First-principles data

DFT-r2SCAN gives Cs2SnTeSe2 [C2/m] a mass density of 4.26 g/cc, an energy relative to competing phases of -3 meV per atom and an energy of cohesion of 3.03 eV per atom.